DFT results

According to HSE, aluminum replacing gallium in Y-Ir-Ga compound Y2IrGa3 in P63/mmc, no. 194 (sublattice concentration 1/18) (remark: doubtful: it includes the strain energy of another functional's geometry) has a ΔE_sub of -0.07 eV.
According to WC, indium replacing magnesium in double perovskite MgLa2GeO6 (sublattice concentration 1/4) (remark: doubtful: it includes the strain energy of another functional's geometry) has a ΔE_sub of 5.74 eV.
At the r²SCAN level, niobium replacing zinc in chalcopyrite zinc germanium phosphide in I-42d, no. 122 (sublattice concentration 1/8) (remark: doubtful) shows a ΔE_sub of 1.62 eV.
According to PET-OMat-S+D3(BJ) (machine-learned potential), arsenic replacing antimony in SrBeSbH in P3m1, no. 156 (sublattice concentration 1/9) has a ΔE_sub of -0.36 eV.
According to DFT-LDA, nickel replacing gallium in wurtzite gallium phosphide (sublattice concentration 1/18) (remark: doubtful: it includes the strain energy of another functional's geometry) has a ΔE_sub of 1.50 eV.
At the GGA-PBEsol level, B substituting for C (next to 1 Hf and 5 Ti) in Hf2Ti3C4 in C2/m (1 in 12) shows a ΔE_sub of 1.21 eV.
At the GGA-PBEsol level, As substituting for In in PdIn in Pm-3m (1 in 16) (remark: doubtful) shows a ΔE_sub of 0.65 eV.
At the r²SCAN level, manganese replacing copper (site 1 of 2) in La-Cu-In compound LaCu6In6 in C2/m, no. 12 (sublattice concentration 1/12) shows a ΔE_sub of 0.08 eV.
According to DFT-LDA, gallium replacing germanium in Ag2GeTe3 in Cc, no. 9 (sublattice concentration 1/6) (remark: doubtful: it includes the strain energy of another functional's geometry) has a ΔE_sub of -0.76 eV.
At the r²SCAN level, platinum replacing iridium in Ru-Ir compound Ru4Ir in R-3m, no. 166 (sublattice concentration 1/7) shows a ΔE_sub of 0.13 eV.
According to GGA-PBEsol, gallium replacing tin (8-fold site) in Ni-Cu-Sn-Bi compound Ni6Cu4Sn3Bi in Cm, no. 8 (sublattice concentration 1/9) has a ΔE_sub of -0.43 eV.
At the GGA-PBEsol level, zinc replacing indium (10-fold site) in Ag-In compound Ag4In5 in C2/m, no. 12 (sublattice concentration 1/15) shows a ΔE_sub of 0.07 eV.
According to BLYP, sulfur replacing phosphorus in InGaPSb in P3m1, no. 156 (sublattice concentration 1/9) (remark: doubtful: it includes the strain energy of another functional's geometry) has a ΔE_sub of -0.38 eV.
At the r²SCAN level, selenium replacing arsenic (site 1 of 2) in Al3PAsSb in P3m1, no. 156 (sublattice concentration 1/8) (remark: doubtful) shows a ΔE_sub of 0.53 eV.
At the HSE level, selenium replacing oxygen (next to 2 Cu) in Sr2CuO3 (distrontium cuprate) in Immm, no. 71 (sublattice concentration 1/15) shows a ΔE_sub of 3.38 eV.
According to vdW-DF3-opt2, Hf substituting for Ta in TaCuGa2 in P4/mmm (1 in 8) (remark: doubtful: it includes the strain energy of another functional's geometry) has a ΔE_sub of -0.97 eV.
At the r²SCAN+rVV10 level, arsenic replacing sulfur in K2Li2SSe in P4mm, no. 99 (sublattice concentration 1/4) (remark: doubtful: it includes the strain energy of another functional's geometry) shows a ΔE_sub of 3.27 eV.
According to DFT-LDA, selenium replacing oxygen in strontium copper oxide SrCu2O2 in I41/amd, no. 141 (sublattice concentration 1/20) (remark: doubtful: it includes the strain energy of another functional's geometry) has a ΔE_sub of 3.16 eV.
According to SCAN+rVV10, tin replacing magnesium in CaIrO3-type magnesium metagermanate (sublattice concentration 1/6) (remark: doubtful: it includes the strain energy of another functional's geometry) has a ΔE_sub of 5.95 eV.
At the HSE level, tungsten replacing titanium in Ti-V-Ru compound TiVRu in I4mm, no. 107 (sublattice concentration 1/9) shows a ΔE_sub of 0.87 eV.
At the PET-OMat-S (machine-learned potential) level, indium replacing aluminum (next to 8 Al and 4 Nb) in Ti-Nb-Al compound Ti2NbAl5 in I4/mmm, no. 139 (sublattice concentration 1/25) shows a ΔE_sub of 0.97 eV.
According to GGA-PBEsol, sulfur replacing arsenic (next to 1 Al and 3 Ga) in Ga2Al2AsSb3 in Pm, no. 6 (sublattice concentration 1/4) (remark: doubtful) has a ΔE_sub of 0.05 eV.
At the HSE level, platinum replacing copper (next to 2 Ag and 10 Cu) in Ni-Ag-Cu compound NiAg2Cu5 in Pmmm, no. 47 (sublattice concentration 1/20) shows a ΔE_sub of -0.86 eV.
According to r²SCAN, aluminum replacing silicon (next to 3 Mo, 5 Si and 2 W) in W3MoGe2Si6 in C2/m, no. 12 (sublattice concentration 1/18) has a ΔE_sub of -0.06 eV.
According to PET-MAD-S 1.6 (machine-learned potential), zirconium replacing hafnium (6-fold site) in hafnium vanadium tin antimonide Hf10VSnSb4 in C2, no. 5 (sublattice concentration 1/20) has a ΔE_sub of -0.29 eV.
At the r²SCAN level, H substituting for O (site 3 of 4) in Sr2GeO4 in P21/c (1 in 16) shows a ΔE_sub of 5.08 eV.
At the HSE level, niobium replacing zirconium in Zr-Ni-Ga compound ZrNiGa in P-62m, no. 189 (sublattice concentration 1/9) shows a ΔE_sub of 1.02 eV.
At the r²SCAN level, tin replacing arsenic (next to 4 In) in In3AlAs2Sb2 in Pmm2, no. 25 (sublattice concentration 1/8) shows a ΔE_sub of 1.41 eV.
According to GGA-PBEsol, silver replacing platinum in La-Pt-Cu compound La2PtCu3 in Fmmm, no. 69 (sublattice concentration 1/6) has a ΔE_sub of 1.48 eV.
According to PET-OMat-S (machine-learned potential), As substituting for Sb in USb in Pm-3m (1 in 16) has a ΔE_sub of -0.52 eV.
At the r²SCAN level, arsenic replacing sulfur (site 4 of 7) in NbW3S7Se in Cm, no. 8 (sublattice concentration 1/14) (remark: doubtful: it includes the strain energy of another functional's geometry) shows a ΔE_sub of 2.19 eV.
At the r²SCAN level, lead replacing antimony (site 2 of 3) in lanthanum palladium gold antimonide La2Pd3AuSb4 in C222, no. 21 (sublattice concentration 1/12) shows a ΔE_sub of 0.42 eV.